Computed values

Within harmonic transition-state theory on RPBE//rev-vdW-DF2, the reaction AlH3(N(CH3)3)* → AlH2(N(CH3)3)* + H* on Ir(111) precovered with 11.6 Al per nm² (in-plane cell area 1.03 nm²) (remark: the surface itself rearranges; the search may have missed a lower arrangement of the layer; no saddle, as the path falls straight to the products; may be too fast, as any rise to the separated fragments isn't counted) is found to have a log10 of the reaction probability per collision from the gas (300 °C) of -0.5.
Within harmonic transition-state theory on optB88-vdW//rev-vdW-DF2, the formation of NH$_2$NH* and H* from N$_2$H$_4$* on the Ru(0001) slab with EtCp preadsorbed at a surface density of 1.3 nm⁻² (in-plane cell area 1.59 nm²) (remark: the same calculation in rev-vdW-DF2 missed its lab check on clean surfaces' barriers; any barrier to entering the layer is left out) is found to have a log10 of the reaction probability per collision from the gas (300 °C, if the layer doesn't block it) of 0.0.
the elementary step C$_2$H$_4$* → CH$_2$CH* + H* on O-covered Mo(110) with 8.0 preadsorbed O atoms per nm² (in-plane cell area 1.12 nm²) was studied in harmonic transition-state theory on RPBE//rev-vdW-DF2 (remark: the layer rearranges into a higher form than its reference, and a lower one may exist; any barrier to entering the layer is left out), where its log10 of the reaction probability per collision from the gas (300 °C, if the layer doesn't block it) equals -7.0.
the reaction Rh(cod)(Cp)* → Rh(cyclo[CH2CH2CHCHCH2CHCHCH])(Cp)* + H* on Rh(111) precovered with 7.6 O per nm² (1.57 nm² cell, cod: 1,5-cyclooctadiene) was studied in harmonic transition-state theory on r2SCAN+rVV10//rev-vdW-DF2 (remark: the same calculation in rev-vdW-DF2 missed its lab check on clean surfaces' barriers; the layer rearranges into a higher form than its reference, and a lower one may exist; the search may have missed a lower arrangement of the layer; any barrier to entering the layer is left out; the slab's lower magnetic state isn't used; may be too fast, as any rise to the separated fragments isn't counted), where its log10 of the reaction probability per collision from the gas (300 °C, if the layer doesn't block it) equals 0.0.